{"formula": "Mn4Se3Te", "sg": "Pmm2", "case": "-1.2% uniaxial strain along [100]", "xc": "DFT (LDA)", "computed E_gap [eV]": 0.00}
{"formula": "Al2InN6Sc3", "sg": "Cm", "case": "+1.5% (001) biaxial strain", "xc": "SevenNet-l3i5 (machine-learned potential)", "ΔE vs. the undeformed cell [meV/atom]": 6.165, "average in-plane stress (tensile positive) [GPa]": 5.983}